Formula; System; Theory; Remark; BDE at 0 K [eV]
cleavage of the TaF₂Cl–Cl bond in gas-phase TaF₂Cl₂; -; PBE0-D3(BJ)//ωB97X-D3(BJ); not checked against measurements; 4.32
cleavage of the Ge(OH)₂–Cl bond in gas-phase GeCl(OH)₂; -; PBE0-D3(BJ)//ωB97X-D3(BJ); not checked against measurements; 1.97
cleavage of the InH₂(AsH₃)–H bond in gas-phase InH₃(AsH₃); -; CCSD(T)//ωB97X-D3(BJ); not checked against measurements; 3.10
the gas-phase dissociation InCl3(thf) → InCl3 + THF; thf: tetrahydrofuran; PBE0-D3(BJ)//ωB97X-D3(BJ); not checked against measurements; 1.11